First-principles data

r2SCAN+rVV10 on r2SCAN geometries predicts that (10-10) cleavage through a layer of substitutional Al on Ga sites in gallium mononitride (P63mc, #186) (wurtzite structure, 1.51 Al per nm² or 1 per 4 primitive cells of the plane, neutral cell, cut between atomic planes 1.84 Å apart, with Ga and N outermost on both sides) (remark: not checked against measurements) has a change in relaxed ideal work of fracture per Al atom (energy at the new surface minus that in the bulk, negative if embrittling) of -0.10 eV, a change in relaxed work of separation ΔW_sep/W_sep,0 relative to the pure crystal of -0.6 % and a relaxed cleavage energy (sum over both faces) of 4.10 J/m2.